First-principles data

| Compound | Space group | System | Theory | Remark | Result |
|---|---|---|---|---|---|
| clean (100) surface of tungsten | - | one impact of a neutral 25 eV He atom, incidence ⊥ surface, two top-layer W atoms 1.21 and 1.58 Å off the incident axis, slab T = 0 K, depth from the top host atom (+ below, − above) | r²SCAN molecular dynamics | one trajectory, not a mean | nearest-neighbor distance d$_{NN}$ of the projectile at 340.9 fs 1.66 Å |
| PbZrO3 | Pbam | Li on Pb's site, on the 4g site with 4 O neighbours at a mean 2.50 Å | r²SCAN | - | nearest-neighbour Li–O distance, charge state +1 1.97 Å; Li off-site displacement, q = +1 0.73 Å; nearest-neighbour Li–O distance, charge state -1 1.96 Å; Li off-site displacement, q = -1 0.79 Å |
| Co on the Al site at the CSL interface between Al-terminated θ-CuAl$_2$(001) and TiN(001) | - | one impurity atom per 0.72 nm², near-coincidence match of 1:4 surface cells, in-plane rotation 0°, misfit accommodated by straining TiN 0.3% and 0.3% | r²SCAN | not checked against measurements; an idealized interface, with no sites tried inside the TiN | impurity segregation energy at the most favourable site with respect to a substitutional lattice site in bulk CuAl$_2$ (negative = exothermic) -0.77 eV |
| anatase TiO2 | I41/amd | Ni on Ti's site, net spin 1 μB at charge -1 and 2 μB at charge -2 | HSE06 + one-dimensional multiphonon theory | a lower electronic state was found; other routes probably dominate; depends on where the coupling is taken; such values missed their lab check badly, and real capture can be far faster | electron capture cross-section σ$_n$ at 300 K via direct multiphonon emission, defect charge q = -1 before capture 3e-19 cm²; electron capture cross-section σ$_n$ at 150 K via direct multiphonon emission, defect charge q = -1 before capture 1.7e-19 cm²; electron capture cross-section σ$_n$ at 450 K via direct multiphonon emission, defect charge q = -1 before capture 5.2e-19 cm²; electron capture coefficient C$_n$ at 300 K by direct multiphonon capture, initial charge state -1 3.8e-12 cm³/s; apparent activation energy for thermally activated electron capture, from σ$_n$(T) near 300 K, capture at charge -1 0.03 eV |
| 4-atom Ni cluster on CH$_3$-terminated Si(111), with one CH$_3$ per top-layer Si atom | - | most stable configuration found, no reaction with the surface | rev-vdW-DF2 | the same calculation in r2SCAN+rVV10 missed its lab check; an atom lies within the surface; may include a change of the surface itself; the lowest form lies wholly beneath the top layer; the flat form isn't level | energy required to detach a single atom from the cluster onto the bare surface as an isolated adatom 0.63 eV |
| Mo$_3$Al | Pm$\bar{3}$n | isolated [110] wire in vacuum, 0.64 nm in diameter,, longitudinal transport at 300 K, one 15-atom Al$_4$Mo$_{11}$ unit per period | PBEsol on rescaled r²SCAN geometries | not checked against measurements | ballistic conductance at E − E$_F$ = -0.2 eV 1.74 G₀; ballistic conductance at E − E$_F$ = -0.1 eV 1.25 G₀; ballistic conductance at E − E$_F$ = +0.1 eV 2.51 G₀; ballistic conductance at E − E$_F$ = +0.2 eV 3.04 G₀ |
| Si-C bond oxidation of SiF$_3$-CH$_2$SiH$_3$ (cluster model for SiC or SiCO) by aqueous HO$_2$⁻ | - | extra explicit H2O: 3, etchant: 1 mol/L, reaction type: multistep oxidation | LC-ωPBE-D3(BJ)/SMD//B3LYP-D4 | this method missed its lab check; the change with temperature is unreliable | log10 k (Eyring, per bond, k in s⁻¹, 80 °C, 1 M etchant) -10.0 |
| wurtzite AlN | P63mc | B on Al's site next to interstitial N, charge +1, spin 1, about Cs symmetry, nucleus: Al with 4 N at 1.84 to 1.89 Å, 2.66 Å from the atom with the most spin, mean of 2 alike | HSE | the ground state is unsure | ²⁷Al C$_Q$ 12.4 MHz; η$_Q$ 0.22; integrated spin magnetization in the atom's Voronoi volume 0.028 electrons; s-projected spin magnetization within the atom's PAW sphere 0.006 electrons; N$_p$↑ − N$_p$↓ in the atom's PAW sphere 0.013 electrons; d-projected spin magnetization within the atom's PAW sphere 0.009 electrons |